{"formula": "the gas-phase dissociative electron attachment e⁻ + PtMe3(OH) → PtMe3 + OH⁻", "xc": "ωB97M-V//ωB97X-D3(BJ)", "remark": "not checked against measurements", "thermodynamic threshold (T = 0 K) [eV]": 1.35}